Computed values

When a Ga atom (bonded to 4 O; 2.91 Å from the defect) at interstitial H (charge -1; as a hydroxyl; nearest metals In at 2.5 Å, Ga at 2.6 Å, Ga at 2.7 Å, In at 2.8 Å and Ga at 2.9 Å) in amorphous InGaZnO4 is calculated with r²SCAN (remark: such values missed their lab check; a learned potential made the glass; metals trap two of the electrons, and in HSE06 such forms are almost never as stable as charge +1), the C_Q (e²qQ/h) of ⁷¹Ga is 16.8 MHz and the quadrupolar asymmetry parameter ηQ is 0.83. When the reaction RuH(PF2)2(PF3)* → RuH(PF2)2* + PF3* on Ru(0001) is calculated with optB88-vdW//rev-vdW-DF2 (remark: this method puts whole depositions too far uphill), the surface reaction energy ΔE, each adsorbate in its own cell is 0.08 eV. We ran ωB97M-V with measured sublimation enthalpies and rev-vdW-DF2's formation energy of the solid on the reaction 2 Ni(CH2CHCH2)2(g) + 6 Al(CH3)2Cl(g) → Ni2Al3(s) + 3 Al(CH3)Cl2(g) + 21/2 C2H2(g) + 13 H2(g) (remark: this method missed its lab check) and found that its reaction enthalpy at 298 K is 20.49 eV. We ran transition-state theory on rev-vdW-DF2//r2SCAN+rVV10 on the reaction Ru(EtCp)2 → C14H17Ru* + H* (by C-H scission, on the surface's metal atoms; Ru(EtCp)2 = bis(ethylcyclopentadienyl)ruthenium) at a full inhibitor layer of N,N-dimethylaniline (bound by PhNMe2 → C8H10N* + ½ H2; 2.2 per nm²), less one molecule per cell, on pristine (100) surface of TiN (1.78 nm² surface unit cell, gas-phase pressure of 10 Pa) (remark: not checked against measurements; a higher saddle may lie on the way; an unconfirmed saddle; its electronic state is in doubt; with estimated vibrations) and found that its Arrhenius activation energy Ea with the adsorbed state as initial state, T = 250 °C is 2.45 eV, its log10 of the surface reaction rate constant relative to the adsorbed state, k in s⁻¹, T = 250 °C is -10.2, its log10 of the backward rate constant (s⁻¹) at 250 °C is 8.0 and its log10 γ (γ = reaction probability per collision) at 250 °C is -17.9.